{"formula": "a-HfO₂ slab with 6.7 surface OH per nm²", "case": "reaction C8H18O3P* + H2O → OctPO3H2 + OH* at a full inhibitor layer of octylphosphonic acid (bound by OctPO3H2 + OH* → PC8H17O3* + H* + H2O; 5.0 per nm²), 1.19 nm² surface unit cell, gas-phase pressure of 10 Pa", "xc": "transition-state theory on optB88-vdW//r²SCAN+rVV10", "remark": "r2SCAN+rVV10 missed its lab check on layers' densities and losses; a higher saddle may lie on the way; an unconfirmed saddle; one patch of a glass that a learned potential made; other bonds change too; the loss may only thin the layer; the top comes before the co-reactant splits; with estimated vibrations", "log10 of net reaction events per site per second at 150 °C, disregarding competing reactions": -13.1, "log10 of net reaction events per site per second at 250 °C, disregarding competing reactions": -8.7, "log10 of net reaction events per site per second at 350 °C, disregarding competing reactions": -5.8, "log10 of net reaction events per site per second at 450 °C, disregarding competing reactions": -3.7}